When gaseous MnBr(CO)5⁺ (doublet, cation of: bromopentacarbonylmanganese) is calculated with ωB97X-D3(BJ) (remark: a ground state's spin is unsure), the Mn-Br distance is 2.354 Å, the shortest Mn-C distance (center to ligand) is 1.956 Å, the longest Mn-C distance (center to ligand) is 1.972 Å, the smallest Br-Mn-C angle is 87 degrees, the largest Br-Mn-C angle is 180 degrees and the smallest C-Mn-C angle is 86 degrees.